polar orthorhombic (Pca21) HfO2, clamped to the polar phase's (001) plane at -1% biaxial strain, in its own lowest orientation | r2SCAN+rVV10 | mean Bader charge of Hf 2.73 e | mean Bader charge of O -1.36 e
h-BN-like GaN with 18.8% Ge and 6.25% compensating vacancies on the cation sublattice, constrained to be planar, stress-free, Ga36Ge9N48 SQS supercell, one configuration | DFT (LDA) (remark: not checked against measurements) | lattice constant a 3.264 Å | lattice constant c 4.642 Å